We ran LAK ΔSCF on r2SCAN geometries on a random atom in a-InGaZnO$_{4}$ at a low density of 5.53 g/cm³ (without defects) (remark: not checked against measurements; a learned potential made the glass) and found that its ΔE$_{B}$(O 1s) averaged over the 4 sites with a first coordination shell of 1 Ga and 3 Zn, measured from the mean O value in the film without defects is 0.16 eV, its ΔE$_{B}$(O 1s) averaged over the 4 sites with a first coordination shell of 2 In and 1 Ga, measured from the mean O value in the film without defects is -0.07 eV, its mean O 1s core-level binding-energy shift over the 5 sites bonded to 2 In, 1 Ga and 1 Zn (relative to the O mean in the defect-free film) is 0.18 eV, its ΔE$_{B}$(O 1s) averaged over the 5 sites with a first coordination shell of 2 In and 2 Zn, measured from the mean O value in the film without defects is -0.25 eV, its O 1s ⟨ΔE$_{b}$⟩ over the 4 sites with bonds to 4 In (zero at the mean O binding energy of the film without defects) is -0.11 eV and its ΔE$_{B}$(O 1s) averaged over the 6 sites with a first coordination shell of 1 In and 2 Ga, measured from the mean O value in the film without defects is 0.14 eV.
When the band of the symmetric C-H stretch of CH3 bonded to C (6 modes per cell) at the reacting site after the step O-H* + Mo(NtBu)2(NMe2)2 → O-Mo(NtBu)2(NMe2)* + HNMe2 on α-cristobalite SiO$_{2}$(101) with a single-silanol density of 4.9 nm⁻² (cell area 1.6 nm²) is calculated with GGA-PBEsol (remark: not checked against measurements; the product may have lower forms; rough, from few k-points), the in-plane IR intensity per cell (x + y) is 97 km/mol.